According to PET-OMAD-S (machine-learned potential), neutral W_{Al} in W2Mo3AlN6 (space group #156) (48-atom cell, from the pure elements) has a formation energy of 2.57 eV.
At the PBEsol level, Pb_{W} in scheelite-type barium tungstate (25% Pb) shows a net spin moment of the cell of 2 μB and a largest spin moment on one atom of 0.534 μB.